- BeNiHfS₄ (space group P3m1, trigonal): r2SCAN+rVV10 atomic volume 18.1 Å³ per atom
- SrMgMn₂O₃Te (space group I4mm, tetragonal): r²SCAN magnetic moment per atom 0.00 μ_B/atom